First-principles data

At the r2SCAN level, a defect pair of aluminum substituting for indium and nitrogen substituting for oxygen (Al_In–N_O) in bixbyite indium oxide (Ia-3, no. 206) (charge state +2, C1 symmetry) shows a N-O bond distance at the defect site of 1.382 Å, an interatomic distance d_Al–O from the defect Al, averaged over 2 adjacent O atoms of 1.860 Å and a total spin moment m_spin of 1 μ_B.